Simulation summary

1. VW in No. 74, (116) face: r2SCAN vacuum work function 4.11 eV
2. HgIn2Se3S in R-3m: QSGW with the vertex quasiparticle band gap from QSGW including vertex corrections 0.71 eV, minimum vertical gap Eg,dir at the vertex-corrected QSGW level 0.89 eV